First-principles data

crystal, space group, system, method, remark, birefringence (extraordinary less ordinary index), measured
tetragonal lanthanum oxyfluoride, -, -, PBE, doubtful, -0.097, -
LuOCl, P4/nmm, -, PBE, doubtful, -0.223, -
cubic indium phosphide, #216, -, PBE+D3(BJ), -, 0.000, -
zinc blende cadmium sulfide, #216, at a pressure of 4 GPa, PBEsol, -, 0.000, CdS (P63mc) at ambient pressure: size of the birefringence 0.023 (cadmium yellow pigment)
K2TeO3 (potassium tellurite), #147, -, PBEsol, doubtful, -0.065, -
tetragonal barium titanate, #99, -, PBEsol, doubtful, -0.161, "size of the birefringence 0.064 (single crystal, at 600 nm)"
BaO (barium oxide), #225, same cell size and shape as SrO, PBEsol, -, 0.000, -
SrHBr, P4/nmm, on the lattice of SrHI, PBE+D3(BJ), doubtful, -0.051, -